First-principles data

When Ca5YAg3 (Amm2, orthorhombic) is calculated with HSE (remark: doubtful: it includes the strain energy of another functional's geometry), the ΔH_mix relative to Ca2Ag (P-62m) and Y2Ag (P-62m) is 46.75 meV per atom.
When CaY5Ag3 (Amm2, orthorhombic) is calculated with HSE (remark: doubtful: it includes the strain energy of another functional's geometry), the ΔH_mix relative to Ca2Ag (P-62m) and Y2Ag (P-62m) is 34.31 meV per atom.
We ran HSE on Ca2Y4Ag3 (Amm2, orthorhombic) (remark: doubtful: it includes the strain energy of another functional's geometry) and found that its ΔH_mix relative to Ca2Ag (P-62m) and Y2Ag (P-62m) is 71.04 meV per atom.